First-principles data

amorphous InGaZnO4 of low density (5.24 g/cm³), O atom (of a hydroxyl; neighbours In at 2.12 Å (which has 4 O), In at 2.41 Å (6 O), In at 2.58 Å (5 O); H at 1.006 Å; 1.01 Å from the defect) at an O vacancy holding two H (charge +2; as one H on metal and a hydroxyl; the missing O was bonded to 2 Ga and 1 Zn; nearest metals Ga at 1.9 Å, Ga at 1.9 Å, Zn at 2.6 Å, In at 3.6 Å and Ga at 3.8 Å)
functional: DFT (r2SCAN)
remark: such values missed their lab check; a learned potential made the glass
quadrupole coupling C_Q of ¹⁷O: -3.79 MHz
field-gradient asymmetry η: 0.67

the gas-phase dissociative electron attachment e⁻ + Zr(MeCp)2Me(OMe) → Zr(MeCp)2Me + OCH3⁻
functional: ωB97M-V//ωB97X-D3(BJ)
remark: not checked against measurements
thermochemical threshold energy at 0 K: 2.86 eV

monoclinic hafnium oxide [P2₁/c], boron substitutional on hafnium, B relaxed into a vacancy–B_i-like complex with q = -1, phonon–electron scattering omitted, directional avg.
functional: PBEsol (partly with r²SCAN force constants) + T-matrix and Boltzmann transport
remark: the same calculation in r2SCAN missed its lab check on dopants that give free carriers; the defect's scattering is probably a little low; the host's anharmonic force constants fit less well than usual
lattice thermal conductivity at 300 K (1e17 defects/cm³): 13.1 W/(m K)
lattice thermal conductivity at 300 K (1e18 defects/cm³): 13.1 W/(m K)
lattice thermal conductivity at 300 K (1e19 defects/cm³): 12.6 W/(m K)
lattice thermal conductivity at 300 K (1e20 defects/cm³): 9.80 W/(m K)
lattice thermal conductivity at 300 K (1e21 defects/cm³): 4.64 W/(m K)

gaseous SnH3(SiMe3), name: trihydrido(trimethylsilyl)tin
functional: CCSD(T)//ωB97X-D3(BJ)
remark: not checked against measurements; the ion is at best metastable
adiabatic electron affinity: -0.40 eV
anion vertical detachment energy: 0.81 eV